{"compound": "hydroxylated α-Al2O3(0001), with 15.3 bridging OH per nm²", "system": "surface Al atom (bonded to 5 O, and to S of the adsorbate; 0.8 Å below the adsorbate-free surface's top heavy atom) beside the adsorbed product of the step OH* + EtSH → SEt* + H2O, coverage 0.73 per nm²", "method": "r²SCAN ΔSCF on r²SCAN+rVV10 geometries", "remark": "its lab check passed, but had no case like this; its calibration, in a metal, may not carry over; the product may have lower forms", "Al 2p3/2 BE (vs. E_vac of the adsorbate-free surface, one-point calibration to experiment) [eV]": 77.72}
{"compound": "clean (110)-oriented NiAl surface", "system": "surface Al atom (bonded to 6 Ni and 4 Al, and to O of the adsorbate; 0.1 Å above the adsorbate-free surface's top heavy atom; one of 2 alike) beside intact adsorbed SO2, coverage 1.08 per nm²", "method": "RPBE ΔSCF on r²SCAN+rVV10 geometries", "remark": "its lab check passed, but had no case like this; its calibration, in a metal, may not carry over", "binding energy of the Al 2p3/2 photoemission line (zero at the Fermi level, calibrated using one measured line) [eV]": 72.85}
{"compound": "clean (110)-oriented RuAl surface", "system": "surface Al atom (bonded to 6 Ru and 4 Al, and to W of the adsorbate; 0.1 Å below the adsorbate-free surface's top heavy atom; one of 2 alike) beside reacted WCl5 (split into Cl3W (on Al and Ru) and 2 × Cl (on Al and Ru)), coverage 1.00 per nm²", "method": "r²SCAN ΔSCF on r²SCAN+rVV10 geometries", "remark": "its lab check passed, but had no case like this; its calibration, in a metal, may not carry over; other products may be lower", "binding energy of the Al 2p3/2 photoemission line (zero at the Fermi level, calibrated using one measured line) [eV]": 71.91}
{"compound": "clean (10-10)-oriented AlN surface", "system": "surface Al atom (bonded to 3 N, and to Br of the adsorbate; 0.1 Å below the adsorbate-free surface's top heavy atom) beside intact adsorbed HBr, coverage 1.08 per nm²", "method": "PBEsol ΔSCF on r²SCAN+rVV10 geometries", "remark": "its lab check passed, but had no case like this; its calibration, in a metal, may not carry over; at best metastable, as a reacted form is lower", "Al 2p3/2 BE (vs. E_vac of the adsorbate-free surface, one-point calibration to experiment) [eV]": 78.11}